Within r2SCAN, Ni7Cu2 in P-62m is found to have an elastic constant C13 of 113.1 GPa, an elastic constant C33 of 355.8 GPa, an elastic constant C44 of 41.39 GPa, a largest spin moment on one atom of 0.788 μB, a Poisson's ratio (Hill average) of 0.346 and a longitudinal speed of sound in a polycrystal of 5.573 km/s. A thin (110)-oriented layer of GaO (about 9 Å thick, with In for the outermost Ga) was studied in r2SCAN (remark: doubtful: a missing or small moment may come from starting with too little spin, or none), where its density of states within about 0.2 eV of the Fermi level equals 0.361 states/eV per atom. As measured, SiO2 (phase not stated) has a band gap of 9.2 eV. α-cristobalite SiO₂ in P4₁2₁2 was studied in HSE06, where its computed band gap equals 7.4 eV. AlGa₅Te₆ in Cm was studied in rVV10 (remark: doubtful: it relaxed to a cell whose proportions differ from the given one's by over 8%), where its shear modulus (Hill average) equals 14.85 GPa, its Young's modulus (Hill average) equals 37.44 GPa, its highest zone-centre vibration of the computed cell equals 351.6 cm⁻¹, its energy of mixing from GaTe and AlTe in the R-3m structure equals -3.964 meV/atom and its Poisson's ratio (Hill average) equals 0.260. ZrTi3N in Pm-3m was studied in LDA, where its density of states within about 0.4 eV of the Fermi level equals 0.979 states/eV per atom. Within MS-B86bl, the (11-20) MgHg₃ZnTe₅ surface in R3m (9.1 Å film) is found to have a computed band gap of 1.1 eV. Within r2SCAN, the (001) CoCrP₂ surface in P2₁/m (5.8 Å film) is found to have a work function of 5.3 eV. Within HISS, the (001) ThCrS₃ surface in Pnma (8.8 Å film) (remark: not the ground state; doubtful) is found to have a computed band gap of 1.4 eV. Within PBEsol, an In atom occupying a Sn lattice site (In_Sn) in ScCuSnSe₂Te in Cmcm (1 in 6) is found to have a density of states within about 0.4 eV of the Fermi level of 0.184 states/eV per atom. Sn₂Ge₃Si₇ in Pm was studied in HISS, where its computed widest gap near the Fermi level equals 1.117 eV and its computed gap between filled and empty levels equals 1.117 eV. V4NiGa in Cmmm was studied in PBEsol+DMFT, where its largest lasting moment of a d shell in the paramagnet equals 0.216 μB, its largest instantaneous moment of a d shell equals 1.883 μB and its mass enhancement of the quasiparticles equals 1.286. A F atom occupying an O lattice site (F_O) (next to 2 Cu) in Ba₂CuO₃ in Immm (1 in 15) was studied in PBEsol, where its density of states within about 0.4 eV of the Fermi level equals 0.113 states/eV per atom.